First-principles data

| Crystal | Symmetry | Functional | ⟨ε$_2$^inter⟩ (λ = 800–2500 nm) | ⟨σ$_{abs}$⟩/V over the 700–1350 nm band for a small sphere in H₂O [μm² per μm³] | ⟨σ$_{abs}$⟩/V over the 400–700 nm band for a small sphere in H₂O [μm² per μm³] |
|---|---|---|---|---|---|
| tetragonal La3 N3 Zn2 | I4/mmm | r2SCAN meta-GGA | 11.8 | 8.9 | 22.3 |